Simulation summary

With RPBE//rev-vdW-DF2, we obtain for the reaction SiH4* → SiH3* + H* on Si-terminated ZrSi2(021) (axes c < a < b) (remark: DFT didn't follow the whole path) a transition-state energy referenced to the vapor-phase reactant of 0.41 eV.

Calculations on a single O adatom on bare GaN(10-10) with transition-state theory on rev-vdW-DF2 with r²SCAN+rVV10's prefactor (remark: the same calculation in r2SCAN+rVV10 missed its lab check on barriers) yield a surface-diffusion hop rate per path, second-lowest-barrier direction, 25 °C of 9.3e-11 s⁻¹, a surface-diffusion hop rate per path, second-lowest-barrier direction, 100 °C of 4.4e-06 s⁻¹, a surface-diffusion hop rate per path, second-lowest-barrier direction, 250 °C of 0.98 s⁻¹ and a surface-diffusion hop rate per path, second-lowest-barrier direction, 400 °C of 910 s⁻¹.

Calculations on the reaction SiH2(g) → SiH2* (addition to dangling bonds; the Si atom bridges the two sites) at neighbouring atoms of two dimers in one row (bare Si and bare Si) on 2×1 reconstruction of the clean Si(001) surface (surface supercell of 2.36 nm²) with rev-vdW-DF2//r²SCAN+rVV10 (remark: not checked against measurements; a state with two lone dangling bonds may have a lower, spin-polarized form; a structure isn't fully relaxed) yield a reaction energy with the separated reactants as the zero of energy, to the product of -3.11 eV.

Calculations on a free-standing 0.95 nm diameter [110] nanowire of Al3Sc (space group Pm-3m) (24 atoms per repeat, as Al18Sc6) with RPBE on rescaled r²SCAN geometries (remark: not checked against measurements) yield an excess energy with respect to bulk at 0 K of 0.606 eV atom⁻¹ and a (E − E_bulk)/A at 0 K (A the nominal surface area) of 1.32 J m⁻².

Calculations on a shorted capacitor of polar (Pca21) ZrO2 (001) between NiAl(110) electrodes (8 cation planes thick, CsCl-type NiAl strained to fit the film, abrupt single-domain model, polarization counted from cubic fluorite) with LDA on r²SCAN+rVV10 geometries (remark: not checked against measurements; the electrode is strained by up to 7.8%; an electrode reconstructed) yield a normal component of the electric field within the film (negative if directed against the polarisation) of -1.9 MV/cm.

Calculations on MgPd5P (space group P4/mmm) with GGA-PBEsol (remark: not checked against measurements) yield an electron-phonon coupling parameter of 0.175, an electron–phonon transport coupling parameter λtr for current along a of 0.181, a transport EPC constant λtr (c axis) of 0.182 and a logarithmic average phonon frequency ω_log of 15.7 meV.

Calculations on Ga (space group Cmcm) (single-crystalline, (100) top surface, in-plane current with I ⟂ [001], specularity parameter p = 0 at all surfaces) with r²SCAN + a Boltzmann size-effect model (remark: not checked against measurements; the lattice has imaginary phonons at 295 K in one or more functionals) yield a resistivity of a 5 nm wide square wire at 295 K of 29.3 uOhm cm, a resistivity of a 10 nm wide square wire at 295 K of 19.3 uOhm cm and a resistivity of a 20 nm wide square wire at 295 K of 14.4 uOhm cm.

Calculations on SiClCH3(ads) → CH3(ads) + SiCl(ads) on hexagonal MoSi2(10-11) (Si termination) with rev-vdW-DF2 (remark: not checked against measurements) yield a reaction energy with each species adsorbed separately of -0.16 eV.

Calculations on an O atom (neighbours Zn at 1.97 Å (which has 4 O), Zn at 2.00 Å (4 O), In at 2.14 Å (4 O), In at 2.21 Å (6 O); 3.53 Å from the defect) at an O vacancy holding one H (charge 0; as H on metal; the missing O was bonded to 2 In, 1 Ga and 1 Zn; nearest metals In at 1.7 Å, Zn at 1.9 Å, Ga at 2.5 Å, In at 2.7 Å and Zn at 3.9 Å) in amorphous In-Ga-Zn oxide (In:Ga:Zn = 1:2:1) with r²SCAN (remark: not checked against measurements; a learned potential made the glass; this form is never the stable one in HSE06) yield a ¹⁷O isotropic hyperfine coupling constant of -28.5 MHz, a smallest-magnitude principal value of the ¹⁷O hyperfine tensor of -23.1 MHz, a ¹⁷O hyperfine principal value (intermediate in magnitude) of -23.3 MHz and a largest-magnitude ¹⁷O A-tensor principal component of -39.2 MHz.

Calculations on the reaction OH* + FC6H4NH2 → C6H5FN* + H2O on a-HfO2 with an OH site density of 6.7 sites/nm² (supercell area of 1.19 nm²) with HSE06-D3(BJ)//r²SCAN+rVV10 (remark: r2SCAN+rVV10 missed its lab check on barriers; a lower path may exist; one patch of a glass that a learned potential made) yield a surface reaction barrier starting from the adsorbed state of 1.09 eV and a saddle-point energy relative to the isolated reactants of -0.45 eV.

With PBEsol on HSE06 geometries, we obtain for a complex of aluminum at the hafnium position and an oxygen-site vacancy (AlHf–VO) in ordered Hf0.5Zr0.5O2 (space group Pc) (polar orthorhombic phase, Hf and Zr in alternate (001) planes, charge +2, spin 1/2, on the O site with 2 Hf and 2 Zr at a mean 2.19 Å, about C1 symmetry, nucleus: O with 2 Hf at 2.05 to 2.25 Å and 1 Zr at 2.10 Å, 2.62 Å from the atom with the most spin) an isotropic part of the ¹⁷O hyperfine tensor of -11.4 MHz, a ¹⁷O dipolar hyperfine coupling T (A∥ = a_iso + 2T) of -14.6 MHz, a ¹⁷O CQ of 1.65 MHz and a Voronoi atomic spin population ρ of 0.092 electrons.

With LC-ωPBE-D3(BJ)/SMD//B3LYP-D4, we obtain for the aqueous cleavage of the Sn-O bond of Sn(OH)3-OSn(OH)2CH3 (a cluster model of a tin-oxo resist) by H2O2 (keeping its O-O bond) (pathway with the entering group first bound to the metal, at 1 M etchant with 3 more explicit waters) (remark: this method missed its lab check; rough, as its top isn't a saddle; the metal has fewer neighbors than in many solids, so may react far more easily than its film; the metal may hold too few waters; ωB97M-V's barriers on metals are below measured ones; forms with a further bridge, which can be much lower, were left out) an activation free energy at 25 °C (largest rise from the reactants or any earlier minimum) of 51.6 kJ/mol and a log10 k (Eyring, per bond, k in s⁻¹, 25 °C, 1 M etchant) of 3.7.

With r²SCAN+rVV10, we obtain for Ca-doped m-ZrO2 (P21/c), 6.25 cat% Ca, with 3.12% compensating O vacancies (εxx = εyy = -2% referred to the polar phase's (001) plane, this phase's own lowest-energy orientation, one SQS realization, Zr30Ca2O62) (remark: the monoclinic phase is strongly distorted) a volumetric mass density of 5.747 g cm⁻³ and an effective frequency of the polar phonons of 351 cm⁻¹.

With ωB97M-V//ωB97X-D3(BJ), we obtain for gaseous AlCl(OSiH3) (name: chloro(siloxo)aluminium) (remark: not checked against measurements) a vertical IP of 8.46 eV, an adiabatic ionization energy (AIE) of 7.35 eV, a vertical electron affinity of 1.68 eV, an electron affinity E(optimized neutral) − E(optimized anion) of 2.25 eV and a VDE of the anion of 2.83 eV.

Calculations on an In atom (bonded to 6 O at 2.13 to 2.40 Å) in InGaZnO4 with an amorphous structure (pristine, quenched model 8) with r²SCAN (remark: such values missed their lab check, which had only other elements; a learned potential made the glass) yield a ¹¹⁵In nuclear quadrupole coupling constant (C_Q) of 206 MHz and an electric-field-gradient (EFG) asymmetry η of 0.78.

Calculations on the gas-phase reaction Al(CH3CH(CH2)CH3)2(Me-amd) → AlH(CH3CH(CH2)CH3)(Me-amd) + CH3C(CH2)CH3 (Me-amd: N,N'-dimethylacetamidinate) with r²SCAN-D4//PBE0-D3(BJ) (remark: not checked against measurements) yield a reaction enthalpy at 298 K of 104.2 kJ/mol.

Calculations on the reaction AsH3(g) → AsH2* + H* (dissociative adsorption; AsH2 goes to the Si atom and H to the Ge atom) at two bonded surface atoms (bare Si and bare Ge) on H-terminated Si(110) except at the reaction site (surface supercell of 1.25 nm²) with transition-state theory on HSE06-D3(BJ)//r²SCAN+rVV10 (remark: r2SCAN+rVV10 missed its lab check on barriers) yield a common logarithm of the barrier-crossing frequency per free site, in s⁻¹, from the gas at 1 Torr and 600 °C of 4.2, a common logarithm of the barrier-crossing frequency per free site, in s⁻¹, from the gas at 1 Torr and 800 °C of 4.0, a common logarithm of the barrier-crossing frequency per free site, in s⁻¹, from the gas at 1 Torr and 1000 °C of 3.8, a log10 k_ads→TS (k in s⁻¹) at 400 °C of 8.5, a log10 k_ads→TS (k in s⁻¹) at 600 °C of 9.5 and a log10 k_ads→TS (k in s⁻¹) at 800 °C of 10.1.

With rev-vdW-DF2//r²SCAN+rVV10, we obtain for the reaction Cu* + 2 Cl* + TMEDA(g) → Cu vacancy + CuCl2(TMEDA)(g) (TMEDA = tetramethylethylenediamine) at a top Cu atom (originally bonded to 4 Cl) on (001) facet of CuCl2 (cell area 1.67 nm²) (remark: not checked against measurements; a lower magnetic state may exist; its electronic state is in doubt) an overall ΔE per removed atom of 1.14 eV.

Calculations on a Ga atom (bonded to 4 O; 3.78 Å from the defect) at an O vacancy (charge +2; the missing O was bonded to 3 Ga; nearest metals Ga at 2.0 Å, Ga at 2.2 Å, Ga at 2.4 Å, Zn at 3.1 Å and Ga at 3.1 Å) in amorphous gallium zinc oxide with an atomic Ga:Zn ratio of 2:1 with HSE06 on r²SCAN geometries (remark: such values missed their lab check; a learned potential made the glass) yield a C_Q(⁷¹Ga) of -20.5 MHz.

Calculations on adsorbed CNH on Si-terminated TaSi2(10-12) with r²SCAN+rVV10//rev-vdW-DF2 (remark: the same calculation in rev-vdW-DF2 missed its lab check) yield a ΔE_form with CH4, NH3 and H2 gases as the energy reference of 1.48 eV.

Calculations on boron at the tin position (BSn) in rutile SnO2 (net charge -1, off-centre B in the optimised geometry, akin to an interstitial with an adjacent vacancy) with HSE yield an interatomic distance between B and the 6th nearest of the oxygen atoms neighboring it or its starting position of 2.99 Å and a B–O stretching force constant for the 6th nearest O among the neighbors of B and of its initial site of -0.8 eV/Å².

Calculations on the gas-phase dissociative electron attachment e⁻ + BiMe2 → BiMe + CH3⁻ with r²SCAN-D4//ωB97X-D3(BJ) (remark: not checked against measurements) yield a minimum energy thermochemically required for the reaction at 0 K of 1.74 eV.

With RPBE//rev-vdW-DF2, we obtain for cyclo-CH2CH2CH2CH2CH2 adsorbed on the N/Ti-terminated TiN(100) surface (remark: the same calculation in rev-vdW-DF2 missed its lab check) an adsorption energy ΔE_ads (exothermic negative) of 0.28 eV and an E_f (vs. CH4(g), H2(g)) of 4.39 eV.

With ωB97M-V//ωB97X-D3(BJ), we obtain for the gas-phase dissociative ionization e⁻ + Se(NH2)(NEtMe) → Se(NH2) + NEtMe⁺ (rearranged) + 2 e⁻ (remark: not checked against measurements) a minimum energy thermochemically required for the reaction at 0 K of 7.08 eV.